Simulation summary

According to MACE-MPA-0 (machine-learned potential), RuCoPbO6 (P312) (at 2 GPa) has a lowest zone-center optical phonon frequency (negative if imaginary) of 67.77 1/cm.
According to HSE12s, Au2AgIn2Sn (P-4m2) (-0.75% biaxial strain in the (001) plane) has a lowest zone-center optical phonon frequency (negative if imaginary) of 40.42 1/cm.
At the DFT (PBEsol) level, Sr4CdCuP2As2 (Pm) shows a lowest zone-center optical phonon frequency (negative if imaginary) of 43.42 1/cm.
According to BEEF-vdW, RbKCaH4 (I4mm) has a lowest zone-center optical phonon frequency (negative if imaginary) of 66.85 1/cm.
At the r2SCAN meta-GGA level, MgCd3Hg2Te6 (P3m1) (+1.2% uniaxial strain along [1-100]) shows a lowest zone-center optical phonon frequency (negative if imaginary) of 16.28 1/cm.
At the HISS level, WRu2Cu (Fm-3m) shows a lowest zone-center optical phonon frequency (negative if imaginary) of 144.1 1/cm.
According to PET-OMat-S (machine-learned potential), Mo3Ni2 (C2/m) has a lowest zone-center optical phonon frequency (negative if imaginary) of 125.0 1/cm.
According to rVV10, ZrW2SSe5 (P3m1) has a lowest zone-center optical phonon frequency (negative if imaginary) of 20.59 1/cm.
According to SevenNet-0 (machine-learned potential), Ba3BeN2O (P4/mmm) has a lowest zone-center optical phonon frequency (negative if imaginary) of 31.98 1/cm.
At the r²SCAN+D3(BJ) level, WMo3Se4Te4 (P3m1) (+2.25% shear strain between [1-100] and [11-20]) shows a lowest zone-center optical phonon frequency (negative if imaginary) of 15.98 1/cm.
At the DFT (PBEsol) level, γ-Mg2SiO4 (+1.5% uniaxial strain along [111]) shows a lowest zone-center optical phonon frequency (negative if imaginary) of 197.3 1/cm, a Tr(κL)/3 at 300 K of 28.48 W/mK, a κ_lat ⊥ c at 300 K of 28.66 W/mK, a κph ∥ c at 300 K of 28.13 W/mK and an average lattice thermal conductivity of the isotopically pure crystal at 300 K of 29.25 W/mK. In the lab, unstrained Mg2SiO4 (Pnma) shows a thermal conductivity of 0.034 W/(cm K) (ceramic, 298 K, sintered, bulk density 2.8 g/cm3). In the lab, unstrained Mg2SiO4 (forsterite, Pnma) shows a thermal conductivity of 3.3 W/(m K) (ceramic).
At the optB88-vdW level, cubic Laves phase LaCo2 shows a lowest zone-center optical phonon frequency (negative if imaginary) of 98.26 1/cm.
At the PET-OMAD-S (machine-learned potential) level, TaNb5In2 (I4/mmm) shows a lowest zone-center optical phonon frequency (negative if imaginary) of 74.70 1/cm.
According to DFT (PBEsol), Ta4Mo3 (P6/mmm) has a lowest zone-center optical phonon frequency (negative if imaginary) of 91.47 1/cm, a phonon-limited basal-plane resistivity at 300 K of 46.10 μΩ cm, a c-axis electron-phonon resistivity at 300 K of 44.49 μΩ cm, a λe-ph of 0.776 and a mean free path of electrons at 300 K of 3.036 nm.
At the rVV10 level, ScSnSbTe4 (R3m) (-2% uniaxial strain along [0001]) shows a lowest zone-center optical phonon frequency (negative if imaginary) of 33.11 1/cm.
At the r2SCAN meta-GGA level, WMoNiAl (F-43m) shows a lowest zone-center optical phonon frequency (negative if imaginary) of 163.3 1/cm.
According to SevenNet-0 (machine-learned potential), In2PAs (P3m1) has a lowest zone-center optical phonon frequency (negative if imaginary) of 37.27 1/cm.
At the PET-OMat-S (machine-learned potential) level, Ti3RePd2 (P4/mmm) (on the lattice of Ti3ReNi2) shows a lowest zone-center optical phonon frequency (negative if imaginary) of 108.8 1/cm.
At the DFT (PBEsol) level, MgGeN2 (R3m) (+0.5% uniaxial strain along [0001]) shows a lowest zone-center optical phonon frequency (negative if imaginary) of 150.7 1/cm, a Tr(κL)/3 at 300 K of 47.68 W/mK, a κ_lat ⊥ c at 300 K of 54.55 W/mK, a κph ∥ c at 300 K of 33.94 W/mK and an average lattice thermal conductivity of the isotopically pure crystal at 300 K of 53.70 W/mK.
According to B3LYP, FrCsPb2F6 (Fm-3m) has a lowest zone-center optical phonon frequency (negative if imaginary) of -54.64 1/cm.
At the MACE-MPA-0 (machine-learned potential) level, TiV3Ru4 (P4/mmm) shows a lowest zone-center optical phonon frequency (negative if imaginary) of 77.44 1/cm.
At the r²SCAN+rVV10 level, NiSe (R-3m) (on the lattice of NiTe) shows a lowest zone-center optical phonon frequency (negative if imaginary) of 89.28 1/cm.
According to DFT (PBEsol), Na2YBiTe4 (P2/m) has a lowest zone-center optical phonon frequency (negative if imaginary) of 34.76 1/cm, a one-third of the trace of the high-frequency dielectric tensor of 10.09 and a n∞ (orientational average) of 3.176.
At the B3LYP level, Ga3AlP2Sb2 (Cmm2) (+4.5% uniaxial strain along [001]) shows a lowest zone-center optical phonon frequency (negative if imaginary) of 78.48 1/cm.
At the DFT-LDA level, CaAgSb (P63mc) shows a lowest zone-center optical phonon frequency (negative if imaginary) of 75.09 1/cm.
According to PET-OMat-S (machine-learned potential), Mn4TlAl (Cmmm) has a lowest zone-center optical phonon frequency (negative if imaginary) of 105.5 1/cm.
At the SevenNet-0 (machine-learned potential) level, NaAgTe (F-43m) shows a lowest zone-center optical phonon frequency (negative if imaginary) of 70.26 1/cm.
According to DFT (PBEsol), SrCuN (P42/mmc) has a lowest zone-center optical phonon frequency (negative if imaginary) of 97.76 1/cm.
At the DFT-LDA level, SrAuAs (P63/mmc) (on the lattice of SrAgAs) (remark: doubtful: differences from other cells or methods may come from unequal k-meshes, smearings or other settings) shows a lowest zone-center optical phonon frequency (negative if imaginary) of 40.73 1/cm.
According to PET-OMat-S (machine-learned potential), VPd3Se4 (P-43m) (on the lattice of VNi3Se4) has a lowest zone-center optical phonon frequency (negative if imaginary) of 10.42 1/cm.
According to HSE06 hybrid DFT, PtIr2Cu (P4/mmm) has a lowest zone-center optical phonon frequency (negative if imaginary) of 94.24 1/cm.
According to HSE06 hybrid DFT, Rb3CrO3F3 (R3) (on the lattice of Rb3MoO3F3) has a lowest zone-center optical phonon frequency (negative if imaginary) of 62.29 1/cm.